First-principles data

At the HISS level, a V_O+NH defect near the interface of monoclinic-phase HfO₂(001) on amorphous SiO₂ (depth in a-SiO₂ = 6.2 Å, relative to interface 1) (remark: one site in one model; includes a wider rearrangement of the stack; not checked against measurements) shows a binding energy (positive if bound) relative to a free NH radical (Fermi level at the VBM of monoclinic HfO2) of -1.55 eV and a binding energy (positive if bound) relative to a free NH radical (Fermi level at mid-gap of monoclinic HfO2) of 3.71 eV.
According to HSE06, V_O+NH near the interface of amorphous Al₂O₃ on amorphous InGaZnO₄ (depth in a-InGaZnO₄ = 0.2 Å, relative to interface 1) (remark: one site in one model; a lower structure may be missing; the passivant doesn't stay bonded at the defect; includes a wider rearrangement of the stack; an unsure charge correction; not checked against measurements) has an E_bind(NH) (relative to the isolated radical, Fermi energy at the VBM of amorphous InGaZnO₄, positive if exothermic) of 9.14 eV and a binding energy of NH relative to the free radical (Fermi energy at the centre of the band gap of amorphous InGaZnO₄, positive if favourable) of 3.90 eV.
At the HISS level, a V_O–NH complex near the o-Hf₀.₅Zr₀.₅O₂(100)/a-Al₂O₃ interface (depth in a-Al₂O₃ = 0.7 Å, relative to interface 1) (remark: one site in one model; not checked against measurements) shows a binding energy of NH at the defect relative to a free NH radical (positive if bound), same charge +1 before and after of 3.52 eV, a binding energy of NH at the defect relative to a free NH radical (positive if bound), same charge 0 before and after of 6.43 eV and a binding energy (positive if bound) relative to a free NH radical (Fermi level at the CBM of orthorhombic Hf0.5Zr0.5O2) of 6.43 eV.
According to HISS, a regular Ge-Ge bond with added NH near the interface of nitrided GeO2 on Ge(001) (1.1 Å from interface 2 on the Ge side) (remark: one site in one model; a lower structure may be missing; the defect moves or rebonds away from this site; not checked against measurements) has a binding energy of NH at the defect relative to a free NH radical (positive if bound), same charge 0 before and after of 3.52 eV, a ΔE_b (positive if bound) relative to a free NH radical for E_F = E_VBM(Ge) of 3.52 eV, a binding energy relative to an isolated NH radical (positive if bound), E_F at the middle of the Ge gap of 3.52 eV and an E_b (>0 bound, free NH radical reference) with E_F at the CBM of Ge of 3.52 eV.
According to HSE06, an O vacancy with added NH near the interface of amorphous SiO2 on amorphous InGaZnO4 (0.3 Å into the amorphous SiO2 from interface 1) (remark: one site in one model; a nearby site is lower; a lower state of another sort isn't counted; the passivant doesn't stay bonded at the defect; includes a wider rearrangement of the stack; not checked against measurements) has a binding energy of NH at the defect relative to a free NH radical (positive if bound), same charge +2 before and after of 4.03 eV and a binding energy of NH relative to the free radical (Fermi energy at the centre of the band gap of amorphous InGaZnO₄, positive if favourable) of 4.03 eV.